Task: estimate the PET-OMat-S (machine-learned potential) result for NiPdZn₂ in #123 (remark: without LO-TO splitting).
Answer: highest zone-center phonon 215 cm-1

Q: What does DFT-LDA give for CdI2-type Br₂Mg (remark: without LO-TO splitting)?
A: The highest zone-center phonon is 310 cm-1.

Q: What does r2SCAN meta-GGA give for GeSi₂Sn in #115 (+1% biaxial strain in the (110) plane, other dimensions held) (remark: without LO-TO splitting)?
A: The highest zone-center phonon is 373 cm-1.

Task: estimate the PET-OMat-S+D3(BJ) (machine-learned potential) result for Al₅As₄P in #82 (-1.5% biaxial strain in the (001) plane) (remark: without LO-TO splitting).
Answer: highest zone-center phonon 426 cm-1

Q: What does DFT (PBE) give for CdZn2S3 in P3m1 (remark: without LO-TO splitting)?
A: The highest zone-center phonon is 324 cm-1.

Task: estimate the DFT (PBEsol) result for LuO₄Ta in #65 (remark: without LO-TO splitting).
Answer: highest zone-center phonon 808 cm-1

Q: What does DFT-LDA give for Al₂CuLi in #225 (remark: without LO-TO splitting)?
A: The highest zone-center phonon is 446 cm-1.

Q: What does PET-OMAD-S+D3(BJ) (machine-learned potential) give for Mo₃S₈W in #25 (remark: without LO-TO splitting)?
A: The highest zone-center phonon is 469 cm-1.